{"compound": "trigonal LaYZn2In2", "space_group": "P-3m1", "system": "(11-20) face, 4.6 Å film", "method": "PBEsol", "DOS within ~0.2 eV of EF [states/eV per atom]": 1.025}
{"compound": "brownmillerite-type Ca2Al2O5", "system": "substitutional phosphorus impurity at the oxygen site (site 3 of 3), 1 in 20", "method": "evGW0@r²SCAN", "remark": "doubtful", "calculated largest spacing between adjacent energy levels near the Fermi level [eV]": 2.760}
{"compound": "Ti3Al", "space_group": "P63/mmc", "system": "W substituting for Al, 1 in 6", "method": "MS1", "remark": "doubtful: it includes the strain energy of another functional's geometry", "energy of substitution [eV]": 1.98}
{"compound": "tetragonal CrPd14Ga", "space_group": "P4/mmm", "system": "neutral palladium vacancy (site 2 of 5), 32-atom cell", "method": "r²SCAN+rVV10", "DOS within ~0.4 eV of EF [states/eV per atom]": 1.178, "DOS spin polarization near EF [%]": 20.92, "highest spin magnetic moment among all atomic sites [μ_B]": 3.418}
{"compound": "orthorhombic Ge5Si3C2", "space_group": "Imm2", "method": "PBEsol", "transverse sound velocity vt of the polycrystalline aggregate [km/s]": 3.687, "Debye temperature ΘD from the average sound velocity [K]": 474.6}
{"compound": "tetragonal Zr3Co2Zn", "space_group": "P4/mmm", "method": "PBEsol+DMFT", "largest local d moment surviving at long times in the paramagnet [μ_B]": 0.491, "largest unscreened (instantaneous) d-shell local moment [μ_B]": 1.508}
{"compound": "hexagonal Mn5Fe", "space_group": "P-6m2", "method": "MEAM (force field)", "transverse sound velocity vt of the polycrystalline aggregate [km/s]": 1.763, "Debye temperature ΘD from the average sound velocity [K]": 256.9}
{"compound": "vacancy-ordered double perovskite Rb2ZrCl6", "system": "(1 1 1) face, 17.5 Å film", "method": "PBEsol", "calculated direct gap Eg,dir [eV]": 3.599}